First-principles data

Compound, Space group, Functional, Result
K2TlNbO4, No. 121, HSE06 hybrid DFT, calculated band gap 4.92 eV
FePd2Ni5, No. 139, DFT (PBEsol), density of electronic states g(E) within roughly 0.2 eV on either side of the Fermi level 0.932 states/eV per atom; spin polarisation of the electronic states near the Fermi level -57.30 %; maximum local spin moment 2.822 μ_B; magneto-crystalline anisotropy energy per atom (positive values indicate an easy axis) -0.040 meV per atom; MAE density (easy axis if positive) -0.550 MJ/m³; M_orb for the most magnetic atomic species 0.050 μ_B